DFT results

[r²SCAN] Ca2Y3NpN6 (space group C2/m, no. 12): nearest neighbours (Np–N) = 2.18 Å, nearest neighbours (Y–N) = 2.37 Å, nearest neighbours (Ca–N) = 2.51 Å
[r2SCAN+rVV10] CaGeCl4 (space group C2): hole mass (at 11° from c) = 0.94 m_e, hole mass (along b) = 1.7 m_e, hole mass (at 11° from the normal to the bc plane) = 4.6 m_e